Calculations on an O atom (bonded to 3 Ga; 3.76 Å from the defect) at interstitial H (charge +1; as a hydroxyl; nearest metals Ga at 2.5 Å, In at 2.6 Å, In at 2.7 Å, In at 2.9 Å and Ga at 2.9 Å) in InGaZnO4 in the amorphous state with HSE06 on r2SCAN geometries (remark: such values missed their lab check; a learned potential made the glass; includes a lasting rearrangement of the glass) yield a ¹⁷O quadrupolar coupling constant C_Q of 5.11 MHz.